First-principles data

Formula  Case  Method  Remark  Core-level Ge 3d5/2 binding energy (from the vacuum level, calibrated to one measured line) [eV]  Core-level Ge 3d5/2 binding-energy shift (relative to the substrate's own line) [eV]
clean Ge(100)-p(2×2) surface with asymmetric dimers  surface Ge atom (bonded to 3 Ge; level with the surface's top heavy atom; one of 4 alike)  PBEsol ΔSCF on r²SCAN+rVV10 geometries  a 3p hole stands in for the 3d one  33.37  -0.45